Computed values

* periclase (MgO), Li–vacancy defect pair (Li_Mg–V_Mg), charge 0, spin 1/2, about C2v symmetry, nucleus: O with 5 Mg at 2.00 to 2.06 Å, 3.07 Å from the atom with the most spin, mean of 2 alike: DD-PBE0 on HSE06 geometries ¹⁷O hyperfine coupling (Axx + Ayy + Azz)/3 -2.81 MHz, anisotropic ¹⁷O hyperfine coupling constant b (A∥ = a + 2b) -1.97 MHz, quadrupolar coupling constant χ of oxygen-17 1.08 MHz, atomic spin population (Voronoi partitioning) 0.010 electrons